At the PW91 level, InBN2 [P3m1] shows a conduction-band effective mass of 0.18 m0.
According to r²SCAN, ordered Hf0.25Ti0.75O2 [P2] (+1% isotropic strain within the (001) plane) (remark: doubtful) has a conduction-band effective mass of 3.45 m0.
At the GGA-PBEsol level, K5AgTe3 [P-62m] shows a conduction-band effective mass of 0.24 m0.
At the GGA-PBEsol level, Ga2AlN3 [P3m1] (+1.5% biaxial strain in the (0001) plane, other dimensions held) shows a conduction-band effective mass of 0.21 m0.
According to AM05, ordered Ge0.5Si0.5O2 [P-421m] (+2.4% isotropic strain within the (100) plane) has a conduction-band effective mass of 0.31 m0.
According to GGA-PBE, ordered Mg0.2Zn0.8Se [R3m] has a conduction-band effective mass of 0.11 m0.
At the rVV10 level, B6N5P [R32] shows a conduction-band effective mass of 0.71 m0.
According to GGA-PBEsol, ordered Mg0.25Zn0.75O [Cm] (+3% isotropic strain within the (001) plane) has a conduction-band effective mass of 0.19 m0.